## TiCrNiAl (space group F-43m, cubic), uniaxial strain ε = +1.2% along [001]
HSE results
calculated E_gap: 0.17 eV

## cassiterite (SnO2), +1.6% uniaxial deformation along [110], cell otherwise fixed
AM05 results
calculated E_gap: 0.79 eV
lab value: unstrained SnO2 (tetragonal, P42/mnm): band gap = 3.6 eV

## HfSiC2 (space group Cm, monoclinic)
CAM-B3LYP results
calculated E_gap: 4.71 eV

## HfTaNbRu3 (space group P4mm)
HSE results
calculated E_gap: 0.00 eV